Calculated properties

compound  space group  system  theory  result
Sr2AuP  P21/m, no. 11  calcium substituting for gold  the study of a defect (r²SCAN+rVV10, against HSE06's band edges)  defect formation energy for a midgap Fermi level, minimized over the allowed atomic chemical potentials 1.92 eV
beta-CdP2  -  nitrogen at an interstitial site  the study of a defect (r²SCAN, against HSE06's band edges)  defect formation energy for a midgap Fermi level, minimized over the allowed atomic chemical potentials 2.81 eV; interstitial E_f at EF = Eg/2 (elemental chemical potential) 1.78 eV
CuHg2BSe4  I-4  interstitial F  the study of a defect (r²SCAN, against HSE06's band edges)  defect formation energy for a midgap Fermi level, minimized over the allowed atomic chemical potentials 1.55 eV; interstitial E_f at EF = Eg/2 (elemental chemical potential) -2.32 eV
Bi3O2S3  I4/mmm  Cl on S's site  the study of a defect (r²SCAN+rVV10, against HSE06's band edges)  defect formation energy for a midgap Fermi level, minimized over the allowed atomic chemical potentials 0.17 eV
YGG (Y3Ga5O12)  -  magnesium at an interstitial site  the study of a defect (r²SCAN, against HSE06's band edges, with one trapped carrier's self-interaction removed)  defect formation energy for a midgap Fermi level, minimized over the allowed atomic chemical potentials 1.64 eV; interstitial E_f at EF = Eg/2 (elemental chemical potential) -0.66 eV
NaBaSn  Imm2, no. 44  silver at an interstitial site  the study of a defect (r²SCAN, against HSE06's band edges)  defect formation energy for a midgap Fermi level, minimized over the allowed atomic chemical potentials 0.58 eV; interstitial E_f at EF = Eg/2 (elemental chemical potential) 0.49 eV
Mg2TeSe  R3m, no. 160  germanium substituting for tellurium  the study of a defect (r²SCAN+rVV10, against HSE06's band edges)  defect formation energy for a midgap Fermi level, minimized over the allowed atomic chemical potentials 2.19 eV
Sn3GeO8  Immm, no. 71  arsenic substituting for germanium  the study of a defect (r²SCAN, against HSE06's band edges, with one trapped carrier's self-interaction removed)  defect formation energy for a midgap Fermi level, minimized over the allowed atomic chemical potentials -0.63 eV; formation energy of the defect on its preferred site (Fermi level at midgap, most favourable chemical potentials) -0.63 eV
AgCd2AlTe4  I-42m  interstitial C  the study of a defect (r²SCAN+rVV10, against HSE06's band edges)  defect formation energy for a midgap Fermi level, minimized over the allowed atomic chemical potentials 4.61 eV; interstitial E_f at EF = Eg/2 (elemental chemical potential) 4.61 eV
Zn3WN4  Pmn21  Ta on W's site  the study of a defect (r²SCAN, against HSE06's band edges)  defect formation energy for a midgap Fermi level, minimized over the allowed atomic chemical potentials 0.78 eV; formation energy of the defect on its preferred site (Fermi level at midgap, most favourable chemical potentials) 0.78 eV
orthorhombic antiperovskite Ca3SiO  Pnma, no. 62  phosphorus at an interstitial site  the study of a defect (r²SCAN, against HSE06's band edges)  defect formation energy for a midgap Fermi level, minimized over the allowed atomic chemical potentials 2.09 eV; interstitial E_f at EF = Eg/2 (elemental chemical potential) -0.55 eV
Zn2Mo3O8  P63mc, no. 186  aluminum substituting for molybdenum  the study of a defect (r²SCAN, against HSE06's band edges)  defect formation energy for a midgap Fermi level, minimized over the allowed atomic chemical potentials 1.22 eV
Bi3NbO7  C2221, no. 20  copper at an interstitial site  the study of a defect (r²SCAN, against HSE06's band edges)  defect formation energy for a midgap Fermi level, minimized over the allowed atomic chemical potentials 1.32 eV; interstitial E_f at EF = Eg/2 (elemental chemical potential) 1.32 eV
Sc2S3  Fddd, no. 70  copper substituting for scandium  the study of a defect (r²SCAN, against HSE06's band edges)  defect formation energy for a midgap Fermi level, minimized over the allowed atomic chemical potentials 1.33 eV
Hg2CdTe2S  Cmc21, no. 36  hydrogen at an interstitial site  the study of a defect (r²SCAN+rVV10, against HSE06's band edges)  defect formation energy for a midgap Fermi level, minimized over the allowed atomic chemical potentials 0.90 eV
Na3Ca3AlP4  P63mc, no. 186  iron substituting for aluminum  the study of a defect (r²SCAN, against HSE06's band edges)  defect formation energy for a midgap Fermi level, minimized over the allowed atomic chemical potentials 0.09 eV